Computed values

Task: estimate the dielectric-dependent PBE0 result for Mg0.9Hf0.1O1.1/GaN (remark: a learned potential made the glass).
Answer: computed Eg (insulator) 5.85 eV

Q: What does r2SCAN+rVV10 give for the Cu (110)/YCuO2 (10-10) interface (remark: this method failed a lab check: work of separation)?
A: The work of separation is 1.29 J/m^2.

Task: estimate the r2SCAN+rVV10 with HSE06 band edges result for the NiO (100)/SrBi2O4 (100) heterojunction.
Answer: valence band step from SrBi2O4 to NiO 0.209 eV and conduction band step from SrBi2O4 to NiO 1.30 eV

Task: estimate the r2SCAN+rVV10 with HSE06 band edges result for the PbS (100)/cubic SrZrO3 (100) heterojunction.
Answer: valence band step from SrZrO3 to PbS 1.99 eV and conduction band step from SrZrO3 to PbS -2.41 eV